1. BF3⁻ + H2O⁺ ion-pair channel of gas-phase BF3(OH2) under electron impact: PBE0-D3(BJ)//ωB97X-D3(BJ) (remark: not checked against measurements) thermodynamic threshold energy at 0 K 13.16 eV
2. gas-phase electron-impact dissociative ionization TaCl4(OSiH3) + e⁻ → Cl⁺ + TaCl3(OSiH3) + 2e⁻: ωB97M-V//ωB97X-D3(BJ) (remark: not checked against measurements) thermodynamic threshold energy at 0 K 16.76 eV